Computed values

(110)-oriented rock-salt MgO/ZnO superlattice, 1/1 cation-plane stacking, stress-free, P4/mmm, pseudocubic a ≤ b by DFT-LDA (remark: not checked against measurements) → lattice constant a 4.194 Å, lattice constant b 4.194 Å, lattice constant c 4.186 Å, volume per formula unit 18.41 Å³
layered hexagonal Al0.67Sc0.33N alloyed with Y (16.7% of the cation sublattice), flat layers imposed, 0% biaxial strain relative to the wurtzite phase's (0001) plane, one Al24Sc16Y8N48 SQS cell by DFT-LDA (remark: not checked against measurements) → lattice constant a 3.392 Å, lattice constant c 4.540 Å
ZB AlN containing 4.17% calcium and 4.17% germanium (cation basis), σ = 0, single SQS configuration, Al44Ca2Ge2N48 by DFT-LDA (remark: not checked against measurements) → lattice constant a 4.378 Å
ZB Al0.67Sc0.33N containing 4.17% zinc and 4.17% silicon (cation basis), σ = 0, single SQS configuration, Al28Sc16Si2Zn2N48 by r2SCAN meta-GGA (remark: not checked against measurements) → lattice constant a 4.536 Å
wurtzite ZnS doped with 41.7% Ca on the cation sites, σ = 0, single SQS configuration, Zn28Ca20S48 by DFT-LDA (remark: not checked against measurements) → lattice constant a 4.086 Å, lattice constant c 6.017 Å
ZB ZnO containing 4.17% sodium and 4.17% indium (cation basis), σ = 0, single SQS configuration, Zn44Na2In2O48 by r2SCAN meta-GGA (remark: not checked against measurements) → lattice constant a 4.588 Å
zinc blende AlN with As on 4.17% of the anion sites, stress-free, Al48N46As2 cell by DFT (PBEsol) (remark: not checked against measurements) → lattice constant a 4.426 Å
NaCl-type GaN with 12.5% Li and 25% Hf substitution on the cation sublattice, σ = 0, single SQS configuration, Ga30Hf12Li6N48 by r2SCAN+rVV10 (remark: not checked against measurements) → lattice constant a 4.370 Å